CsLiTl2Cl8 (R32); r2SCAN+rVV10; electron mass (in the ab plane) 0.67 m_e; electron mass (along c) 1.1 m_e